DFT results

MgPb2Se2Te [#164]
functional: vdW-DF-C09
average electron effective mass: 0.22 m₀

Rb4GeS4 [#215]
functional: DFT (PBEsol)
average electron effective mass: 0.41 m₀

AlNa3SiSe [#46]
functional: DFT (PBEsol)
remark: doubtful
average electron effective mass: 0.18 m₀

TiHfMg2O6 [#25]
functional: RPBE
average electron effective mass: 0.50 m₀